{"formula": "Sc₈PTe₃S₃", "sg": "#166", "xc": "r2SCAN", "Te 5p electron count per atom (filled states)": 4.7, "band center ε_5p − EF of occupied Te states [eV]": -4.02, "S 3p electron count per atom (filled states)": 4.7, "band center ε_3p − EF of occupied S states [eV]": -5.68}